DFT results

Task: estimate the HSE06 hybrid DFT result for a vacant Pt site in platinum disulfide (PtS2) in R-3m (remark: further charges may be stable).
Answer: donor level (+/0) above E_v 0.44 eV, donor level (+/0) below E_c 1.63 eV, acceptor level (0/−) above E_v 1.65 eV, acceptor level (0/−) below E_c 0.42 eV, double acceptor level (−/2−) above E_v 1.83 eV and double acceptor level (−/2−) below E_c 0.24 eV

Task: estimate the r2SCAN + spin-orbit coupling result for NiFe3P4 in Pm.
Answer: MCA constant 0.21 MJ/m³, magnetic anisotropy ΔE 0.040 meV per magnetic atom, anisotropy field 2.5 T, magnetic hardness parameter κ 2.49 and theoretical maximum energy product 8 kJ/m³

Q: What does r2SCAN meta-GGA give for Au2Ag3Sc3 in P-62m?
A: The principal component of the electric field gradient at the gold site is 20.4 ×10²¹ V/m², the asymmetry parameter of the electric field gradient at Au is 0.00, the unsigned quadrupole coupling constant (QCC) of Au is 269 MHz and the maximum gold nuclear quadrupole resonance (NQR) frequency is 135 MHz.

Q: What does r2SCAN meta-GGA give for AlPtTi in P63/mmc?
A: The principal component of the electric field gradient at the platinum site is 8.14 ×10²¹ V/m² and the asymmetry parameter of the electric field gradient at Pt is 0.02.

Task: estimate the r2SCAN+rVV10 with HSE06 band edges result for a film of PbBr2 (100) on SrIn2O4 (001).
Answer: electron barrier from SrIn2O4 into PbBr2 -0.04 eV

Q: What does r2SCAN meta-GGA give for LaPt2Zn9 in I41/amd?
A: The principal component of the electric field gradient at the platinum site is 13.3 ×10²¹ V/m² and the asymmetry parameter of the electric field gradient at Pt is 0.30.

Task: estimate the r2SCAN + spin-orbit coupling result for KFeTiS3 in Cmcm.
Answer: orbital contribution to the Fe magnetic moment with spins oriented along the a axis 0.056 μB and orbital magnetic moment of iron with spins along c 0.053 μB

Q: What does r2SCAN with HSE06 band edges give for Al on Sn's site in SnGe3O8 in Immm (in the growth that favours it most) (remark: further charges may be stable)?
A: The formation energy (E_F = E_g/2) is 0.41 eV.

Task: estimate the HSE06 with a spin-orbit shift result for the 2D heterostructure PtSe2/BiTeI.
Answer: computed band gap of BiTeI 0.974 eV and computed band gap of PtSe2 1.741 eV

Q: What does r2SCAN+rVV10 give for Au2TeS in Cm?
A: The rms vibrational amplitude of gold along a single axis at T = 298 K is 0.122 Å, the rms vibrational amplitude of tellurium along a single axis at T = 298 K is 0.110 Å and the rms vibrational amplitude of sulfur along a single axis at T = 298 K is 0.113 Å.

Q: What does r2SCAN with HSE06 band edges give for S at the F position in BiB2O4F in P32 (in the growth that favours it most)?
A: The defect formation energy at the valence band maximum (q = +2) is -0.58 eV.

Q: What does r2SCAN meta-GGA give for AuAg3F8 in C222?
A: The principal component of the electric field gradient at the gold site is -29.8 ×10²¹ V/m², the asymmetry parameter of the electric field gradient at Au is 0.08, the unsigned quadrupole coupling constant (QCC) of Au is 395 MHz and the maximum gold nuclear quadrupole resonance (NQR) frequency is 198 MHz.